hexagonal PtBaP (P-6m2)
functional: DFT-PBEsol
theoretical density: 8.57 g/cm³
electronic density of states at the Fermi level N(EF): 0.51 per eV per atom

orthorhombic CuBaKO3 (Imm2)
functional: DFT-PBE
theoretical density: 4.72 g/cm³
energy relative to competing phases: 83 meV/atom
energy of cohesion: 4.05 eV/atom
electronic density of states at the Fermi level N(EF): 0.79 per eV per atom

trigonal MgLa2Si2Te2 (P3m1)
functional: DFT-r2SCAN
magnetic moment: 0.00 μB per atom

monoclinic ordered ZrSe1.5S1.5 (Pm)
functional: DFT-r2SCAN
high-frequency relative permittivity: 7.91

PbGaCl3 (R3c)
functional: optB86b-vdW
mean atomic volume: 27.9 Å³/atom

orthorhombic HfS2 (Pnma)
functional: r2SCAN+rVV10
theoretical density: 7.61 g/cm³
energy relative to competing phases: 193 meV/atom
energy of cohesion: 5.89 eV/atom
experiment: HfS2 (P-3m1): density = 6.03 g/cm³

cubic PtRuZr2 (Fm-3m)
functional: DFT-r2SCAN
bandwidth of hyperbolic dispersion: 0.00 eV
C*: 8
L*: 68
redness (a*): 8
color coordinate b*: -3
lowest plasma energy ħω_p over all polarisations: 5.96 eV

rhombohedral BaNa4AsP (R3m)
functional: r2SCAN+rVV10 with independent particles and HSE06's gap, where absorption reaches 1 per μm
remark: by direct transitions alone, 0.05 eV above the indirect gap
photon energy at which the absorption coefficient reaches 1 μm⁻¹: 1.47 eV